Relaxed structures from a DFT study of interstitial Si near the interface of HfO2/SiO2 on Si(001)

They can include metastable forms and reference structures, such as a clean host or a free molecule. Learned potentials proposed many of the starting structures, and made any amorphous part.

A periodic cell (H4Hf33O130Si123, charge +2), relaxed in r2SCAN:
290
Lattice="10.8885 0 0 0 10.8885 0 1.0762 -0.3654 37.9438" pbc="T T T"
O 2.865 2.751 0.099
O 8.329 8.126 0.159
Si 4.043 3.875 0.287
Si 9.468 9.285 0.27
Si 1.612 1.749 0.409
Si 2.012 7.064 0.398
Si 4.108 9.396 0.392
Si 7.217 6.985 0.49
Si 7.525 1.813 0.563
Si 9.193 3.592 0.584
Si 0.249 8.168 1.543
Si 2.841 0.066 1.593
Si 5.685 2.796 1.637
Si 8.492 0.037 1.711
Si 3.043 5.479 1.725
Si 5.642 8.213 1.72
Si 0.116 2.785 1.833
Si 8.327 5.401 1.78
Si 4.279 1.396 2.958
Si 9.791 6.813 2.988
Si 1.541 9.556 2.985
Si 7.037 9.59 3.031
Si 6.938 4.124 3.137
Si 1.567 4.176 3.061
Si 4.359 6.827 3.118
Si 9.797 1.319 3.178
Si 5.635 0.049 4.366
Si 8.358 2.73 4.419
Si 2.936 2.756 4.359
Si 0.222 5.512 4.427
Si 2.922 8.213 4.368
Si 8.408 8.187 4.352
Si 0.268 -0.028 4.477
Si 5.66 5.487 4.516
Si 4.289 9.568 5.745
Si 1.614 1.395 5.772
Si 6.987 1.39 5.757
Si 4.26 4.104 5.779
Si 9.737 4.116 5.756
Si 1.575 6.873 5.762
Si 7.065 6.859 5.788
Si 9.74 9.523 5.772
Si 2.955 0.041 7.143
Si 8.367 0.027 7.084
Si 0.218 2.754 7.107
Si 5.641 2.752 7.117
Si 2.919 5.498 7.106
Si 8.399 5.475 7.145
Si 0.21 8.187 7.142
Si 5.665 8.215 7.114
Si 9.72 1.388 8.45
Si 4.316 1.404 8.504
Si 1.569 4.143 8.457
Si 7.001 4.109 8.475
Si 4.293 6.838 8.467
Si 9.748 6.838 8.515
Si 1.57 9.556 8.482
Si 7.028 9.58 8.468
Si 5.692 0.041 9.844
Si 11.058 0.014 9.809
Si 8.35 2.732 9.825
Si 2.952 2.814 9.808
Si 5.645 5.476 9.832
Si 11.114 5.473 9.85
Si 2.948 8.205 9.839
Si 8.368 8.222 9.84
Si 1.563 1.415 11.056
Si 9.703 4.113 11.149
Si 4.307 4.139 11.24
Si 1.585 6.845 11.204
Si 6.979 6.87 11.172
Si 4.347 9.559 11.183
Si 9.704 9.574 11.241
Si 7.024 1.379 11.252
Si 2.966 0.119 12.386
Si 11.065 2.694 12.418
Si 8.363 5.528 12.479
Si 5.664 2.751 12.603
Si 2.964 5.54 12.597
Si 5.664 8.196 12.62
Si 11.105 8.209 12.551
Si 8.322 -0.008 12.672
Si 1.528 4.076 13.716
Si 1.662 9.635 13.727
Si 4.278 1.352 13.916
Si 9.771 1.366 13.904
Si 7.032 4.186 13.877
Si 9.712 6.86 13.896
Si 4.244 6.931 14.066
Si 6.98 9.513 14.125
Si 10.922 5.242 15.041
Si 0.534 0.212 15.13
Si 2.608 2.527 15.058
Si 8.709 3.074 15.074
Si 5.886 5.737 15.244
Si 3.274 8.814 15.213
Si 5.087 10.437 15.224
Si 8.19 7.87 15.414
O 1.554 1.4 15.611
O 9.823 4.147 15.663
O 7.033 6.771 15.794
H 0.789 5.884 16.144
O 7.995 2.393 16.389
O 3.033 3.282 16.45
O 11.152 10.279 16.539
H 5.365 -0.029 16.631
O 5.25 5.126 16.636
O 2.492 8.728 16.701
O 8.863 8.17 16.909
Si 1.247 9.407 17.5
Si 7.876 2.718 17.938
Si 2.501 3.4 17.958
O 1.018 4.091 18.038
O 9.941 5.987 18.01
Si 5.274 4.509 18.093
Si 9.747 7.588 18.128
O 11.203 8.271 18.189
O 6.402 3.35 18.258
O 9.174 3.549 18.451
Si 10.447 4.565 18.593
O 7.85 1.319 18.744
O 2.434 1.976 18.691
O 3.78 4.183 18.652
O 1.847 10.307 18.714
O 5.851 5.591 19.21
Si 1.852 0.777 19.576
O 8.977 7.883 19.58
O 11.196 1.184 19.987
O 6.599 10.218 19.953
Si 7.484 0.662 20.134
O 10.66 4.74 20.191
Si 6.308 5.298 20.692
O 2.718 0.609 20.93
O 8.852 0.364 20.958
O 7.583 4.3 21.12
O 6.707 1.71 21.173
Si 9.206 8.02 21.17
Hf 6.039 8.846 21.225
Si 10.271 1.079 21.283
O 6.384 6.687 21.445
O 5.287 4.106 21.48
O 3.422 5.84 21.61
O 10.371 8.936 21.662
Hf 9.925 4.542 21.932
O 9.221 6.538 21.924
O 4.209 8.327 21.904
Si 6.683 3.115 22.044
O 7.865 8.568 22.014
O 9.995 2.513 22.07
O 1.624 7.756 22.128
O 2.72 3.242 22.161
Si 3.791 4.404 22.233
Si 3.083 7.248 22.355
O 10.995 0.324 22.517
O 5.678 10.214 22.586
Hf 3.029 1.099 22.81
O 4.856 1.821 23.153
O 11.404 4.957 23.163
Hf 0.726 9.244 23.175
Hf 7.628 6.751 23.347
O 2.647 10.004 23.383
Hf 6.552 0.88 23.645
O 6.479 5.144 23.745
O 1.552 1.903 23.858
O 3.846 4.635 23.855
O 8.893 4.854 23.905
O 3.402 7.229 24.021
O 5.935 7.683 24.062
Hf 4.503 9.222 24.086
O 8.452 1.689 24.168
Hf 10.454 1.495 24.264
Hf 1.865 3.862 24.297
O 11.486 7.788 24.648
O 8.791 7.426 24.816
O 10.757 10.499 24.846
Hf 7.428 3.608 24.866
Hf 10.436 5.995 24.853
Hf 5.059 6 25.005
O 6.151 10.216 24.983
O 3.713 0.612 25.217
O 10.991 3.229 25.346
O 6.373 1.8 25.447
O 1.412 5.524 25.555
O 5.59 4.123 25.846
O 2.719 3.115 25.997
Hf 2.173 7.373 26.017
O 3.719 8.832 25.958
Hf 4.55 2.326 26.222
O 6.722 6.279 26.318
O 3.784 6.099 26.534
O 8.569 9.706 26.554
O 9.801 5.993 26.696
O 7.975 3.678 26.806
O 1.446 0.812 26.911
O 9.924 1.448 26.908
Hf 8.31 7.558 26.851
O 1.272 9.118 26.895
Hf 10.478 10.375 26.873
Hf 3.005 10.494 26.892
Hf 6.734 10.519 26.876
Hf 0.97 2.745 27.256
O 4.804 0.634 27.485
O 6.479 8.71 27.636
Hf 6.535 4.816 27.823
O 5.063 3.219 28.109
O 1.944 6.958 28.094
O 9.952 7.96 28.096
O 7.349 1.036 28.179
O 10.385 3.911 28.231
Hf 8.876 2.468 28.332
O 2.337 3.796 28.376
Hf 3.295 5.562 28.535
O 7.999 6.122 28.543
Hf 9.937 5.84 28.852
O 5.231 6.212 28.864
O 2.776 9.72 28.876
O 10.618 10.364 28.921
Hf 0.832 8.532 29.038
Hf 5.703 1.663 29.331
O 0.959 1.901 29.361
O 7.322 3.441 29.375
Hf 5.771 8.167 29.469
O 5.491 10.422 29.789
O 3.773 1.467 29.901
O 11.114 6.924 30.136
O 9.302 1.893 30.233
Hf 2.411 2.948 30.27
O 2.983 5.091 30.415
O 7.394 8.098 30.417
Hf 3.618 10.319 30.541
Hf 10.921 0.523 30.632
O 9.563 4.695 30.748
O 4.365 8.386 30.864
O 0.929 9.373 30.921
O 5.855 2.539 31.242
Hf 7.954 3.266 31.401
O 1.986 0.869 31.606
O 1.071 3.698 31.655
Si 10.596 4.512 31.981
Si 7.738 8.373 31.981
O 3.509 3.357 32.119
O 7.077 4.944 32.056
O 9.203 7.817 32.221
Hf 11.196 7.872 32.208
O 9.898 0.13 32.294
O 2.411 7.207 32.301
O 7.507 9.936 32.279
Hf 2.538 5.182 32.519
O 7.802 1.695 32.568
Si 4.86 2.599 32.551
O 11.257 5.813 32.652
O 3.242 9.832 32.68
O 6.507 7.59 32.797
Si 8.41 0.249 32.924
O 4.31 1.099 32.882
Si 2.79 0.476 33.005
O 9.749 3.589 33.043
O 4.733 5.936 32.961
Hf 4.072 7.941 33.025
Si 6.387 5.923 33.116
O 5.475 3.327 33.862
O 11.199 8.752 33.954
O 1.952 0.768 34.309
O 8.229 0.074 34.532
O 2.451 5.2 34.456
O 7.209 5.809 34.507
Si 9.984 3.43 34.727
O 3.422 7.608 34.843
O 11.513 2.87 35.023
O 8.773 2.507 35.216
O 9.262 7.468 35.222
O 3.492 2.551 35.292
O 9.657 4.913 35.256
Si 1.966 1.956 35.439
Si 5.118 2.811 35.4
Si 10.747 8.156 35.389
O 6.191 1.573 35.529
Si 8.503 6.056 35.483
Si 2.435 6.451 35.489
Si 7.801 1.245 35.57
O 11.817 6.988 35.715
O 5.444 3.834 36.617
O 10.811 9.244 36.608
O 1.871 1.276 36.895
O 2.851 5.885 36.939
O 7.881 5.99 36.97
O 8.177 0.787 37.053
H 5.823 9.594 37.114
H 10.739 3.634 37.185
O 4.098 7.893 37.86

A periodic cell (H4Hf33O130Si123), relaxed in r2SCAN:
290
Lattice="10.8885 0 0 0 10.8885 0 1.0762 -0.3654 37.9438" pbc="T T T"
O 2.854 2.729 0.122
O 8.319 8.112 0.179
Si 9.466 9.264 0.245
Si 4.036 3.852 0.271
Si 1.595 1.728 0.399
Si 2.012 7.045 0.352
Si 4.107 9.387 0.395
Si 7.518 1.796 0.542
Si 7.21 6.963 0.482
Si 9.187 3.58 0.578
Si 0.249 8.145 1.521
Si 2.832 0.051 1.595
Si 5.681 2.779 1.631
Si 8.49 0.021 1.694
Si 3.035 5.465 1.702
Si 5.638 8.194 1.72
Si 0.105 2.767 1.831
Si 8.319 5.383 1.783
Si 4.276 1.381 2.958
Si 9.791 6.798 2.982
Si 1.533 9.533 2.98
Si 7.037 9.576 3.025
Si 6.931 4.104 3.14
Si 1.563 4.162 3.051
Si 4.346 6.809 3.111
Si 9.787 1.3 3.175
Si 5.634 0.032 4.366
Si 2.933 2.745 4.357
Si 8.353 2.711 4.425
Si 0.22 5.496 4.426
Si 2.916 8.195 4.37
Si 8.408 8.173 4.351
Si 5.651 5.473 4.515
Si 0.261 10.843 4.474
Si 4.287 9.552 5.749
Si 1.609 1.381 5.772
Si 6.983 1.371 5.768
Si 4.253 4.091 5.785
Si 9.735 4.1 5.761
Si 7.061 6.845 5.788
Si 1.571 6.855 5.769
Si 9.736 9.508 5.779
Si 2.954 0.03 7.146
Si 8.364 0.008 7.101
Si 0.217 2.739 7.118
Si 5.639 2.742 7.124
Si 2.914 5.483 7.122
Si 8.395 5.462 7.15
Si 0.207 8.172 7.15
Si 5.665 8.201 7.124
Si 4.315 1.395 8.512
Si 9.718 1.375 8.465
Si 1.563 4.129 8.48
Si 6.999 4.097 8.487
Si 4.295 6.824 8.482
Si 9.744 6.823 8.526
Si 1.57 9.544 8.488
Si 7.028 9.56 8.493
Si 11.058 -0.004 9.822
Si 8.349 2.724 9.842
Si 2.956 2.801 9.829
Si 2.951 8.197 9.848
Si 5.694 0.042 9.857
Si 5.649 5.463 9.854
Si 11.1 5.461 9.873
Si 8.368 8.194 9.871
Si 1.561 1.399 11.069
Si 9.684 4.106 11.186
Si 1.583 6.84 11.213
Si 6.986 6.837 11.219
Si 4.351 9.558 11.191
Si 7.026 1.376 11.278
Si 4.315 4.127 11.267
Si 9.706 9.556 11.263
Si 2.965 0.106 12.403
Si 11.061 2.68 12.427
Si 5.677 2.749 12.649
Si 2.964 5.54 12.604
Si 8.343 5.485 12.569
Si 5.676 8.208 12.628
Si 11.11 8.194 12.579
Si 8.328 -0.018 12.693
Si 1.526 4.067 13.711
Si 1.664 9.63 13.752
Si 4.278 1.338 13.93
Si 9.781 1.353 13.921
Si 9.727 6.842 13.937
Si 7.014 4.144 14.016
Si 4.245 6.955 14.049
Si 6.998 9.506 14.157
Si 2.62 2.542 15.066
Si 10.934 5.21 15.074
Si 0.548 0.213 15.162
Si 8.725 2.994 15.187
Si 3.273 8.815 15.242
Si 5.095 10.432 15.244
Si 5.848 5.789 15.289
Si 8.232 7.872 15.472
O 1.566 1.413 15.608
O 9.84 4.111 15.679
O 7.055 6.783 15.768
H 0.834 5.843 16.155
O 3.049 3.356 16.405
O 8.172 2.214 16.513
H 5.375 -0.019 16.643
O 11.175 10.285 16.564
O 5.09 5.404 16.676
O 2.49 8.73 16.716
O 8.89 8.139 16.963
Si 1.263 9.421 17.554
Si 2.568 3.438 17.948
O 6.44 3.55 17.881
Si 7.844 2.75 18.006
O 1.046 4.04 18.045
O 10.009 5.965 17.997
Si 5.299 4.676 18.093
Si 9.773 7.555 18.207
O 11.214 8.287 18.226
O 9.195 3.53 18.492
O 2.626 1.963 18.582
O 3.809 4.264 18.625
Si 10.482 4.541 18.637
O 1.893 10.339 18.728
O 7.467 1.536 18.977
O 5.972 5.636 19.21
Si 2 0.846 19.549
O 9.014 7.803 19.649
O 11.392 1.379 19.93
O 6.643 10.171 20.08
O 10.727 4.763 20.208
Si 7.495 0.664 20.324
O 9.078 0.355 20.574
Si 6.387 5.315 20.74
O 2.891 0.679 20.887
Si 10.367 1.119 21.138
O 7.823 4.662 21.086
Si 9.214 8.064 21.242
O 5.251 4.289 21.349
O 6.39 6.807 21.404
Hf 5.99 8.937 21.432
O 3.232 5.907 21.515
O 10.362 9.047 21.602
O 6.972 1.382 21.659
O 4.126 8.367 21.742
Hf 9.729 4.505 21.831
O 10.02 2.484 22.017
O 2.91 3.217 22.11
Si 3.836 4.523 22.075
O 9.353 6.644 22.097
O 1.556 7.801 22.079
O 7.884 8.621 22.109
O 11.133 0.336 22.332
Si 3.026 7.318 22.275
O 5.217 10.557 22.624
Hf 3.328 1.13 22.742
O 11.339 4.867 23.131
Hf 0.742 9.302 23.104
Hf 7.582 6.707 23.264
O 2.629 10.093 23.308
Hf 6.726 0.938 23.606
O 6.239 5.183 23.559
O 3.747 4.836 23.73
O 1.784 1.859 23.773
O 5.037 2.404 23.794
O 8.854 4.796 23.898
O 5.871 7.77 23.897
O 8.647 1.105 24.017
O 3.34 7.371 23.973
Hf 10.668 1.43 24.058
Si 6.269 3.633 24.176
Hf 1.912 3.876 24.172
Hf 4.423 9.382 24.178
O 11.459 7.82 24.607
Hf 10.43 6.03 24.696
O 8.714 7.412 24.758
O 10.925 10.479 24.805
Hf 4.942 6.152 24.911
O 6.247 10.15 24.89
Hf 8.512 3.009 25.022
O 3.838 0.454 25.138
O 11.05 3.198 25.279
O 1.384 5.528 25.48
O 5.461 4.114 25.634
O 6.671 1.629 25.727
O 2.778 3.071 25.923
Hf 2.09 7.378 25.977
O 3.674 8.808 26.03
Hf 4.617 2.221 26.062
O 6.626 6.31 26.211
O 3.725 6.107 26.479
O 8.637 9.701 26.493
O 9.794 5.997 26.592
O 9.858 1.513 26.832
Hf 8.284 7.563 26.757
Hf 10.493 10.449 26.785
Hf 6.837 10.613 26.757
O 1.472 0.832 26.881
O 1.233 9.128 26.912
O 8.033 3.653 26.962
Hf 3.005 10.472 26.952
Hf 1.014 2.783 27.151
O 4.804 0.607 27.465
Hf 6.548 4.801 27.629
O 6.518 8.751 27.583
O 5.135 3.2 27.964
O 1.894 6.948 28.075
O 9.906 7.912 28.078
O 10.448 3.913 28.211
O 7.421 0.963 28.294
O 2.383 3.782 28.323
Hf 8.915 2.445 28.413
O 7.955 6.104 28.445
Hf 3.29 5.584 28.484
Hf 9.902 5.833 28.751
O 5.205 6.239 28.797
O 2.749 9.727 28.891
O 10.586 10.383 28.867
Hf 11.643 8.521 28.994
Hf 5.726 1.691 29.251
O 0.949 1.88 29.337
O 7.298 3.355 29.416
Hf 5.792 8.175 29.376
O 5.492 10.417 29.777
O 3.78 1.478 29.88
O 11.05 6.903 30.114
Hf 2.4 2.934 30.204
O 9.339 1.904 30.329
O 2.969 5.08 30.379
O 7.382 8.067 30.395
Hf 3.659 10.324 30.52
Hf 10.911 0.502 30.608
O 9.508 4.67 30.723
O 4.383 8.374 30.829
O 11.728 9.347 30.893
O 5.827 2.517 31.241
Hf 7.909 3.234 31.397
O 1.965 0.84 31.595
O 1.047 3.686 31.602
Si 10.562 4.483 31.927
Si 7.702 8.352 31.953
O 3.468 3.336 32.105
O 7.074 4.925 32.082
Hf 11.144 7.834 32.145
O 2.377 7.184 32.245
O 9.156 7.788 32.243
O 9.885 0.091 32.292
O 7.479 9.913 32.272
Si 4.823 2.582 32.523
Hf 2.491 5.158 32.452
O 7.774 1.667 32.597
O 11.222 5.78 32.62
O 3.235 9.81 32.66
O 6.474 7.575 32.785
Si 8.397 0.22 32.906
O 4.278 1.086 32.889
O 4.714 5.909 32.941
Hf 4.052 7.91 32.935
Si 2.765 0.447 32.981
O 9.755 3.561 33.033
Si 6.362 5.913 33.107
O 5.438 3.304 33.849
O 11.193 8.699 33.927
O 1.94 0.738 34.304
O 2.427 5.182 34.412
O 8.226 0.037 34.528
O 7.173 5.812 34.519
Si 9.976 3.409 34.696
O 3.407 7.6 34.791
O 11.5 2.846 35.036
O 8.777 2.482 35.217
O 9.256 7.44 35.24
O 3.478 2.521 35.316
O 9.632 4.883 35.252
Si 1.951 1.927 35.424
Si 5.104 2.784 35.375
Si 2.437 6.438 35.429
Si 10.749 8.12 35.358
Si 7.797 1.22 35.542
O 6.186 1.555 35.523
Si 8.485 6.032 35.468
O 11.82 6.965 35.728
O 5.431 3.8 36.608
O 10.802 9.213 36.59
O 1.857 1.251 36.894
O 2.877 5.879 36.892
O 8.161 0.771 37.041
O 7.877 5.964 36.972
H 5.831 9.596 37.129
H 10.747 3.639 37.192
O 4.1 7.888 37.858

A periodic cell (H4Hf33O130Si123, charge +1, net moment 1 μB), relaxed in r2SCAN:
290
Lattice="10.8885 0 0 0 10.8885 0 1.0762 -0.3654 37.9438" pbc="T T T"
O 2.891 2.724 0.106
O 8.353 8.108 0.177
Si 4.062 3.854 0.291
Si 9.494 9.265 0.275
Si 1.631 1.722 0.39
Si 2.038 7.036 0.381
Si 4.136 9.373 0.396
Si 7.243 6.962 0.49
Si 7.543 1.79 0.556
Si 9.215 3.566 0.58
Si 0.275 8.137 1.536
Si 2.861 0.041 1.587
Si 5.705 2.771 1.637
Si 8.509 0.014 1.708
Si 3.057 5.452 1.724
Si 5.665 8.183 1.723
Si 0.137 2.752 1.824
Si 8.349 5.372 1.779
Si 4.3 1.366 2.955
Si 9.817 6.782 2.984
Si 1.565 9.524 2.979
Si 7.059 9.561 3.032
Si 1.586 4.142 3.057
Si 6.961 4.094 3.137
Si 4.377 6.797 3.117
Si 9.818 1.289 3.174
Si 5.654 0.016 4.364
Si 2.957 2.723 4.357
Si 8.38 2.698 4.417
Si 0.242 5.477 4.425
Si 2.942 8.182 4.367
Si 8.431 8.154 4.35
Si 5.679 5.454 4.515
Si 0.287 10.826 4.471
Si 4.31 9.533 5.745
Si 1.634 1.358 5.769
Si 7.01 1.355 5.754
Si 4.282 4.067 5.779
Si 9.758 4.081 5.755
Si 1.596 6.836 5.76
Si 7.086 6.824 5.786
Si 9.763 9.488 5.771
Si 2.974 0.003 7.141
Si 8.387 -0.012 7.083
Si 0.238 2.715 7.106
Si 5.666 2.715 7.116
Si 8.418 5.437 7.144
Si 2.938 5.46 7.105
Si 0.231 8.149 7.14
Si 5.685 8.177 7.112
Si 9.741 1.348 8.449
Si 4.34 1.364 8.499
Si 1.588 4.102 8.457
Si 7.025 4.069 8.478
Si 4.314 6.797 8.467
Si 9.768 6.797 8.513
Si 1.593 9.514 8.483
Si 7.049 9.54 8.468
Si 5.708 -0.003 9.843
Si 11.079 -0.028 9.806
Si 8.373 2.688 9.829
Si 2.979 2.774 9.803
Si 5.666 5.434 9.833
Si 11.13 5.429 9.85
Si 2.968 8.158 9.842
Si 8.386 8.177 9.839
Si 1.596 1.369 11.045
Si 4.329 4.097 11.243
Si 9.726 4.069 11.157
Si 1.606 6.793 11.206
Si 6.998 6.825 11.176
Si 4.369 9.51 11.187
Si 9.725 9.526 11.233
Si 7.038 1.334 11.251
Si 2.984 0.067 12.385
Si 11.113 2.653 12.409
Si 8.371 5.475 12.486
Si 11.122 8.159 12.545
Si 5.679 2.704 12.607
Si 2.988 5.494 12.608
Si 5.682 8.147 12.631
Si 8.338 -0.061 12.66
Si 1.57 4.021 13.739
Si 1.678 9.581 13.723
Si 4.292 1.298 13.916
Si 9.803 1.317 13.855
Si 7.033 4.141 13.894
Si 9.729 6.81 13.888
Si 4.257 6.889 14.085
Si 7.006 9.462 14.13
Si 8.747 3.017 15.027
Si 10.951 5.2 15.031
Si 0.527 0.146 15.116
Si 2.627 2.45 15.093
Si 3.286 8.787 15.233
Si 5.114 10.393 15.223
Si 5.876 5.68 15.285
Si 8.209 7.806 15.419
O 1.55 1.325 15.597
O 9.85 4.095 15.615
O 7.042 6.717 15.779
H 0.813 5.848 16.132
O 8.086 2.265 16.311
O 3.071 3.123 16.51
O 11.122 10.205 16.51
H 5.392 -0.062 16.625
O 5.226 5.113 16.68
O 2.509 8.75 16.719
O 8.884 8.078 16.905
Si 1.217 9.366 17.508
Si 7.942 2.592 17.866
Si 2.53 3.302 18.018
O 1.07 4.046 18.02
O 9.965 5.873 17.965
O 6.485 3.28 18.097
Si 5.336 4.424 18.12
Si 9.769 7.47 18.118
O 11.222 8.165 18.139
O 9.246 3.409 18.39
O 7.904 1.152 18.601
Si 10.48 4.464 18.586
O 3.846 4.045 18.677
O 1.722 10.284 18.742
O 2.346 1.921 18.814
O 5.912 5.462 19.252
O 9.014 7.733 19.565
Si 1.696 0.721 19.662
O 6.535 10.163 19.918
Si 7.323 0.684 20.011
O 11.025 1.123 20.035
O 10.674 4.644 20.179
O 6.361 1.871 20.577
Si 6.422 5.261 20.748
O 2.512 0.515 21.04
O 8.58 0.551 21.062
O 7.797 4.527 21.096
Si 9.295 7.99 21.139
Si 10.092 1.087 21.339
Hf 6.089 8.842 21.285
O 5.298 4.115 21.512
O 6.333 6.699 21.452
O 10.44 9.006 21.458
O 3.477 5.949 21.654
Hf 9.772 4.523 21.863
Si 6.162 2.619 22.016
O 9.393 6.599 22.03
O 4.198 8.494 21.976
O 7.951 8.515 21.96
O 1.62 7.798 22.134
O 9.954 2.511 22.177
O 2.76 3.306 22.205
Si 3.813 4.496 22.256
Si 3.096 7.357 22.39
O 10.764 0.284 22.57
O 6.028 10.144 22.729
O 4.956 1.747 22.759
Hf 3.03 1.007 22.879
O 11.311 4.926 23.16
Hf 11.521 9.25 23.156
Hf 7.625 6.743 23.311
O 2.473 9.997 23.536
O 6.405 5.167 23.747
O 1.51 1.908 23.825
Hf 6.717 0.777 23.867
O 3.83 4.696 23.891
O 8.827 4.9 23.919
O 3.39 7.311 24.052
O 5.971 7.74 24.057
Hf 4.491 9.357 24.119
Hf 1.816 3.896 24.212
Hf 10.434 1.529 24.266
O 8.421 1.765 24.383
O 11.439 7.829 24.64
Hf 10.424 6.023 24.794
O 8.783 7.485 24.782
Hf 7.353 3.695 24.859
O 10.63 10.522 24.885
Hf 5.042 6.104 24.995
O 3.647 0.772 25.188
O 6.077 2.073 25.178
O 10.959 3.264 25.345
O 6.058 10.315 25.289
O 1.409 5.584 25.501
O 2.628 3.204 25.987
O 5.519 4.261 25.955
Hf 2.14 7.44 26
O 3.685 8.922 26.008
Hf 4.436 2.463 26.246
O 6.782 6.274 26.262
O 3.775 6.22 26.555
O 9.793 6.013 26.667
O 8.438 9.77 26.71
O 7.907 3.66 26.807
Hf 8.311 7.592 26.792
Hf 2.939 10.591 26.841
O 1.359 0.867 26.87
O 1.222 9.176 26.897
Hf 10.378 10.398 26.887
O 9.884 1.484 26.974
Hf 0.905 2.792 27.217
Hf 6.521 10.387 27.242
O 4.698 0.816 27.498
O 6.494 8.454 27.648
Hf 6.523 4.887 27.791
O 1.882 6.96 28.095
O 9.956 7.998 28.056
O 7.278 1.103 28.21
O 4.961 3.38 28.18
O 10.347 3.948 28.238
Hf 8.849 2.515 28.332
O 2.295 3.785 28.385
Hf 3.253 5.55 28.486
O 7.989 6.162 28.545
Hf 9.93 5.899 28.808
O 5.201 6.148 28.895
O 2.708 9.794 28.86
O 10.583 10.39 28.946
Hf 11.696 8.576 29.021
Hf 5.695 1.891 29.279
O 0.953 1.909 29.38
O 7.274 3.488 29.383
O 5.518 10.211 29.401
Hf 5.854 8.008 29.496
O 3.857 1.45 29.982
O 11.058 6.985 30.148
O 9.274 1.935 30.247
Hf 2.412 2.931 30.274
O 2.975 5.105 30.394
Hf 3.723 10.276 30.426
O 7.48 8.08 30.462
Hf 10.921 0.544 30.635
O 9.56 4.721 30.749
O 4.438 8.381 30.863
O 0.912 9.406 30.93
O 5.875 2.596 31.258
Hf 7.967 3.297 31.402
O 1.982 0.926 31.598
O 1.082 3.725 31.64
Si 10.606 4.537 31.964
Si 7.757 8.419 32.016
O 3.519 3.389 32.124
O 7.105 4.994 32.06
Hf 11.201 7.905 32.195
O 9.891 0.166 32.308
O 2.428 7.242 32.281
O 9.216 7.895 32.331
O 7.483 9.993 32.251
Hf 2.541 5.213 32.476
O 7.8 1.745 32.605
Si 4.873 2.641 32.559
O 11.271 5.837 32.635
O 3.303 9.87 32.592
O 6.521 7.639 32.834
Si 8.401 0.288 32.918
Si 2.827 0.502 32.949
O 4.342 1.144 32.907
O 9.777 3.604 33.04
O 4.758 5.974 32.952
Hf 4.083 7.97 33.014
Si 6.41 5.963 33.122
O 5.487 3.371 33.874
O 11.264 8.748 33.973
O 2.009 0.755 34.285
O 2.471 5.218 34.426
O 8.221 0.075 34.525
O 7.235 5.832 34.514
Si 10.014 3.427 34.714
O 3.435 7.629 34.839
O 11.54 2.854 35.015
O 8.811 2.501 35.221
O 9.303 7.465 35.244
O 3.511 2.564 35.306
O 9.685 4.906 35.259
Si 1.996 1.938 35.415
Si 5.134 2.83 35.398
Si 10.79 8.151 35.394
O 6.211 1.597 35.53
Si 8.537 6.055 35.48
Si 2.464 6.452 35.471
Si 7.818 1.252 35.562
O 11.85 6.982 35.749
O 5.458 3.837 36.632
O 10.838 9.236 36.622
O 1.9 1.253 36.876
O 2.898 5.869 36.916
O 8.188 0.779 37.045
O 7.912 5.975 36.971
H 5.857 9.571 37.122
H 10.766 3.61 37.185
O 4.127 7.87 37.865
